Within r2SCAN, the (001) surface of CoNi2 (Immm) is found to have an E_vac − EF of 4.5 eV.
A (100)-oriented surface of Zr2V3Si4 (P21/c) was studied in the study of adsorption in the RPA (on RPBE's orbitals and structures), where its RPA site-preference energy of CO (top minus best other site) equals 0.55 eV.